DFT results

AlB3P4 in Imm2 was studied in revPBE+D3(BJ), where its atomic volume equals 15.6 Å^3/atom.